cubic RaSeO₃ (Pm3̄m, no. 221) by r2SCAN+rVV10 → ρ_calc 8.30 g cm⁻³, decomposition energy ΔE_d (compound minus competing phases) 445 meV atom⁻¹, cohesion energy 4.21 eV per atom, D(E_F) 0.03 per eV per atom
cubic CaYAu₂ (Fm3̄m, no. 225) by PBE → ρ_calc 9.24 g cm⁻³, decomposition energy ΔE_d (compound minus competing phases) 32 meV atom⁻¹, cohesion energy 3.87 eV per atom, D(E_F) 0.72 per eV per atom
monoclinic Ti₂SnO₆ (C2/m, no. 12) by r2SCAN → ρ_calc 4.90 g cm⁻³, decomposition energy ΔE_d (compound minus competing phases) 55 meV atom⁻¹, cohesion energy 6.08 eV per atom
CaNi2P2 (I4/mmm) by r2SCAN+rVV10 → ρ_calc 5.22 g cm⁻³, decomposition energy ΔE_d (compound minus competing phases) -46 meV atom⁻¹, cohesion energy 4.77 eV per atom, D(E_F) 0.40 per eV per atom
tetragonal K₃Tl₅Cu₁₂Te₁₆ (P4/mmm, no. 123) by PBEsol → ρ_calc 7.02 g cm⁻³, D(E_F) 0.46 per eV per atom
orthorhombic La₂Ni₂Sn (Cmmm, no. 65) by r2SCAN → ρ_calc 7.45 g cm⁻³, cohesion energy 4.60 eV per atom, D(E_F) 0.754 per eV per atom
MgBe2Cl6 (C2) by r2SCAN+rVV10 → ρ_calc 2.24 g cm⁻³, decomposition energy ΔE_d (compound minus competing phases) 41 meV atom⁻¹, cohesion energy 3.78 eV per atom
PtGeTe (P213) by r2SCAN+D4 → ρ_calc 10.63 g cm⁻³, decomposition energy ΔE_d (compound minus competing phases) 26 meV atom⁻¹